At the DFT-PBEsol level, LaY2NC2 (space group P-3m1) (+1% biaxial strain in the (0001) plane) shows a frequency of the lowest Γ-point optical mode (negative values denote imaginary frequencies) of 105.9 cm⁻¹.

According to DFT-HSE06, ScNbCo4 (space group F-43m, No. 216) ((110) biaxial strain, ε = +1%) has a frequency of the lowest Γ-point optical mode (negative values denote imaginary frequencies) of 42.52 cm⁻¹.

At the GFN1-xTB (tight binding) level, Pb4CdTe5 (space group I4/m, No. 87) shows a frequency of the lowest Γ-point optical mode (negative values denote imaginary frequencies) of 35.83 cm⁻¹.

According to PET-OMAD-S (machine-learned potential), TiTaAl6 (space group C2/m, No. 12) has a frequency of the lowest Γ-point optical mode (negative values denote imaginary frequencies) of 145.2 cm⁻¹.

At the DFT-r2SCAN level, brownmillerite Sr2In2O5 (uniaxial strain ε = +2% along [001]) shows a frequency of the lowest Γ-point optical mode (negative values denote imaginary frequencies) of 73.64 cm⁻¹, a direction-averaged optical dielectric constant of 3.869 and a static refractive index n(0) averaged over directions of 1.967.

At the PET-OMat-S (machine-learned potential) level, SrCdBiF (space group P4/nmm, No. 129) (uniaxial strain ε = -1% along [110]) shows a frequency of the lowest Γ-point optical mode (negative values denote imaginary frequencies) of 42.08 cm⁻¹.

According to DFT-HSE06, TaAu (space group Cmcm, No. 63) (cell parameters taken from TaPt) has a frequency of the lowest Γ-point optical mode (negative values denote imaginary frequencies) of 62.02 cm⁻¹.

According to DFT-HSE06, MoN (molybdenum mononitride) (space group P63/mmc, No. 194) ((10-10) biaxial strain, ε = -1.2%) has a frequency of the lowest Γ-point optical mode (negative values denote imaginary frequencies) of 125.7 cm⁻¹.

At the DFT-PBEsol level, SrPtZnAl2 (space group I4mm, No. 107) shows a frequency of the lowest Γ-point optical mode (negative values denote imaginary frequencies) of 91.68 cm⁻¹, an ab-plane electron-phonon resistivity at room temperature of 16.14 μΩ-cm, a phonon-limited electrical resistivity ρ_c at room temperature of 28.92 μΩ-cm, an electron-phonon coupling constant λ of 0.549 and an average distance an electron travels between collisions at room temperature of 6.655 nm.

According to DFT (LDA), PbBi2O4 (space group R-3m, No. 166) has a frequency of the lowest Γ-point optical mode (negative values denote imaginary frequencies) of 42.79 cm⁻¹.

According to SevenNet-l3i5 (machine-learned potential), Hg5SSeTe3 (space group R3m, No. 160) (uniaxial strain ε = +2% along [0001]) has a frequency of the lowest Γ-point optical mode (negative values denote imaginary frequencies) of 14.52 cm⁻¹.

At the DFT-PBEsol level, SrO (strontium oxide) (space group P63/mmc, No. 194) (cell parameters taken from BaO) (remark: doubtful: two programs disagree under PBEsol) shows a frequency of the lowest Γ-point optical mode (negative values denote imaginary frequencies) of -50.55 cm⁻¹.